DFT results

Crystal & Space group & Functional & Average volume per atom [Å3/atom] \\
\hline
PdTiMoS6 & Cm & PBE+D3(BJ) & 17.5 \\
orthorhombic ZrSi$_2$O$_6$ & C222 & MACE-MPA-0+D3(BJ) (machine-learned potential) & 17.3 \\